Simulation summary

| Crystal | Case | Method | Remark | Result |
|---|---|---|---|---|
| a-SiOCN (11 at.% H, Si$_{40}$O$_{40}$N$_{18}$C$_{10}$H$_{14}$ supercell) | reaction Si-O + H2S → Si-SH + H-O of one molecule with one Si-O bond, mean of representative bonds, n = 3 | rev-vdW-DF2 on r²SCAN+rVV10 geometries | barely checked against measurements; the glass is a bond-switching model; probably about 0.2 eV too low, to judge by coupled cluster on molecules; at some sites the attacked bond doesn't fully break | transition-state energy relative to the gas-phase molecule and pristine glass 2.43 eV; barrier height from the molecule's lowest-energy configuration adjacent to the bond 2.34 eV |
| tetragonal SrTiO$_3$(001) with a SrO top layer, initially bare, after 2.5 HF per nm² are adsorbed | removal of one surface atom as SrF2(g), in-plane supercell area: 1.21 nm2 | RPBE//r²SCAN+rVV10 | not checked against measurements; an upper bound | energy cost of removal at the easiest site found, with any ligands abstracted from the surface 3.14 eV |